Computed values

HISS run on a-InGaZnO₄:O_i, at a site where it rests at charge 0 as a peroxide ion, with O bonded to Ga at 1.96 Å, Zn at 2.07 Å, In at 2.38 Å, and O bonded to Ga at 2.05 Å, Ga at 2.12 Å, In at 2.38 Å (remark: a learned potential made the glass; not checked against measurements, and a related check on crystals missed; a single hole may be bound too weakly; one site in one model; includes a lasting rearrangement of the glass) finished: transition level below conduction band (0/-1) = 1.02 eV, transition level below conduction band (-1/-2) = 2.06 eV, transition level above valence band (0/-1) = 2.53 eV, transition level above valence band (-1/-2) = 1.50 eV
PBEsol on HSE06 geometries run on α-quartz silica (space group P3₂21, trigonal), nearest-neighbor P(Si)–F(O) pair, charge +1, spin 1/2, about C1 symmetry, nucleus: F with 1 Si at 1.59 Å, part of the defect, 2.87 Å from the atom with the most spin (remark: this charge is never the stable one; in a test radical the isotropic part was over 25% off the all-electron value) finished: isotropic ¹⁹F hyperfine coupling a = 21.0 MHz, axial ¹⁹F hyperfine coupling b (A∥ = a + 2b) = 3.09 MHz